- near-interface Ga dangling bond (3 × N back bonds) with SH added, Si3N4 on polar GaN faces, in the GaN, 0.6 Å away from interface 1 with Si3N4, gallium face (0001): r2SCAN meta-GGA (remark: one site in one model; the site was built around H, so may be tight; a lower structure may be missing; the passivant also bonds to other atoms; a nearby site is lower; a lower state of another sort isn't counted; its depth differs with its charge; not checked against measurements) binding energy (positive if bound) relative to a free SH radical (Fermi level at the VBM of GaN) 0.45 eV
- a Si dangling bond (backed by three O) with added SH near the interface of SiO2 on Si0.5Ge0.5(001) strained to Si, 3.2 Å into the amorphous SiO2 from interface 2: HISS (remark: one site in one model; the site was built around H, so may be tight; a lower structure may be missing; its depth differs with its charge; not checked against measurements) binding energy (positive if bound) relative to a free SH radical (charge 0 before and after) 4.02 eV, binding energy (positive if bound) relative to a free SH radical (Fermi level at the VBM of Si0.5Ge0.5) 4.02 eV, binding energy (positive if bound) relative to a free SH radical (Fermi level at mid-gap of Si0.5Ge0.5) 4.02 eV, binding energy (positive if bound) relative to a free SH radical (Fermi level at the CBM of Si0.5Ge0.5) 4.02 eV
- O-vacancy defect with SH added, near the a-SiO2/a-InGaZnO4 heterointerface, a-InGaZnO4 side of interface 1, d = 1.3 Å: HISS (remark: one site in one model; a lower structure may be missing; the passivant doesn't stay bonded at the defect; includes a wider rearrangement of the stack; an unsure charge correction; not checked against measurements) binding energy (positive if bound) relative to a free SH radical (Fermi level at the VBM of amorphous InGaZnO4) 9.98 eV, binding energy (positive if bound) relative to a free SH radical (Fermi level at mid-gap of amorphous InGaZnO4) 3.83 eV
- As dangling bond (backed by two Ga and one Al) with added SH near the interface of Al2O3 on As-terminated GaAs(001), 1.0 Å deep in GaAs, measured from interface 2, its As-terminated (001) bottom face adjoining Al2O3: HSE06 hybrid DFT (remark: one site in one model; the site was built around H, so may be tight; a lower structure may be missing; the passivant also bonds to other atoms; not checked against measurements) binding energy (positive if bound) relative to a free SH radical (Fermi level at the VBM of GaAs) 0.50 eV, binding energy (positive if bound) relative to a free SH radical (Fermi level at mid-gap of GaAs) 1.12 eV, binding energy (positive if bound) relative to a free SH radical (Fermi level at the CBM of GaAs) 1.42 eV